Calculations on F<sub>O</sub>-H<sub>i</sub> in monoclinic HfO<sub>2</sub> (at the O site with 3 Hf neighbors (average distance 2.08 Å), spin moment 1 μB in the -1 charge state and 0 μB in the -2 charge state, with the -2 charge state in a metastable structure) with DD-r2SCAN (remark: one charge is never the lowest (negative U); the host also self-traps holes; such values missed their lab check) yield a free-to-bound emission linewidth at 0 K (hole capture in charge state -2) of 0.49 eV.